Calculated properties

crystal & space group & case & method & result \\
\hline
ordered Sn$_{0.5}$Ge$_{0.5}$Se$_{0.5}$Te$_{0.5}$ & Pmm2, no. 25 & +1.5% biaxial strain in the (001) plane, other dimensions held & DFT (PBEsol) & average nearest-neighbour interatomic distance 2.841 Å; shortest Te nearest-neighbour distance 3.008 Å; distance from tellurium to the furthest atom in its first coordination sphere 3.126 Å \\
ordered RuGe$_{0.2}$Si$_{0.8}$ & R$\bar{3}$m, no. 166 & +2.4% shear strain between [1-100] and [11-20] & r2SCAN meta-GGA & average nearest-neighbour interatomic distance 2.507 Å; shortest Ge nearest-neighbour distance 2.536 Å; distance from germanium to the furthest atom in its first coordination sphere 2.588 Å \\
TiMo & P4/mmm, no. 123 & on the lattice of TiAl & DFT (PBE) & average nearest-neighbour interatomic distance 2.821 Å; average distance from the Mo site to its 12 nearest neighbors 2.842 Å \\
NbWSSe3 & P3m1 & -3% biaxial strain in the (0001) plane, other dimensions held & PBE+D3(BJ) & average nearest-neighbour interatomic distance 2.503 Å; shortest Nb nearest-neighbour distance 2.555 Å; distance from niobium to the furthest atom in its first coordination sphere 2.558 Å \\
ordered Hf$_{0.4}$Ti$_{0.6}$N & C2/m, no. 12 & +2.25% uniaxial strain along [001], other dimensions held & r2SCAN meta-GGA & average nearest-neighbour interatomic distance 2.131 Å; shortest Hf nearest-neighbour distance 2.147 Å; distance from hafnium to the furthest atom in its first coordination sphere 2.282 Å \\
zinc aluminum telluride (ZnAl$_2$Te$_4$) & - & nanosheet & DFT (PBEsol) & average nearest-neighbour interatomic distance 2.632 Å; vertical distance between the top and bottom atoms 10.44 Å; a 4.132 Å; first-shell ⟨d⟩ at the Te site 2.662 Å \\
LuDyFe$_4$ & F$\bar{4}$3m, no. 216 & +2.4% biaxial strain in the (001) plane, other dimensions held & DFT (PBEsol) & average nearest-neighbour interatomic distance 2.653 Å; shortest Dy nearest-neighbour distance 2.927 Å; distance from dysprosium to the furthest atom in its first coordination sphere 3.093 Å \\
HfSnGe$_4$Si$_2$O$_{16}$ & C2/m, no. 12 & +3% shear strain between [001] and [010] & DFT (PBEsol) & average nearest-neighbour interatomic distance 1.862 Å; shortest Si nearest-neighbour distance 1.782 Å; distance from silicon to the furthest atom in its first coordination sphere 1.855 Å \\
ordered Hg$_{0.5}$Cd$_{0.5}$S$_{0.5}$Se$_{0.5}$ & Pmm2, no. 25 & on the lattice of HgZnSSe & DFT (PBEsol) & average nearest-neighbour interatomic distance 2.459 Å; average distance from the Cd site to its 4 nearest neighbors 2.476 Å \\
zinc selenide (ZnSe) & P6$_3$mc, no. 186 & on the lattice of ZnS & DFT (PBEsol) & average nearest-neighbour interatomic distance 2.320 Å; average distance from the Se site to its 4 nearest neighbors 2.322 Å \\
La2YAlO6 & R-3 & on the lattice of La2ScAlO6 & DFT (PBEsol) & average nearest-neighbour interatomic distance 1.987 Å; average distance from the Y site to its 6 nearest neighbors 2.144 Å \\
ZrMn6Al3As3 & P-6m2 & +4.5% biaxial strain in the (0001) plane, other dimensions held & DFT (PBEsol) & average nearest-neighbour interatomic distance 2.574 Å; shortest As nearest-neighbour distance 2.530 Å; distance from arsenic to the furthest atom in its first coordination sphere 2.897 Å \\
Mg$_2$CuGeO$_4$ & Cm, no. 8 & +1.5% uniaxial strain along [001], other dimensions held & rev-vdW-DF2 & average nearest-neighbour interatomic distance 2.029 Å; shortest Mg nearest-neighbour distance 2.023 Å; distance from magnesium to the furthest atom in its first coordination sphere 2.160 Å \\
TaCl2I2 & Immm & +2.25% shear strain between [010] and [100] & r2SCAN+D3(BJ) & average nearest-neighbour interatomic distance 2.521 Å; shortest I nearest-neighbour distance 2.753 Å; distance from iodine to the furthest atom in its first coordination sphere 2.901 Å \\
chromium nitride (CrN) & P$\bar{6}$m2, no. 187 & on the lattice of WN & DFT (PBEsol) & average nearest-neighbour interatomic distance 2.183 Å; average distance from the Cr site to its 6 nearest neighbors 2.183 Å \\
GeSi$_5$C$_6$ & Cm, no. 8 & on the lattice of PbSi5C6 & DFT (PBEsol) & average nearest-neighbour interatomic distance 1.938 Å; average distance from the Ge site to its 4 nearest neighbors 2.003 Å \\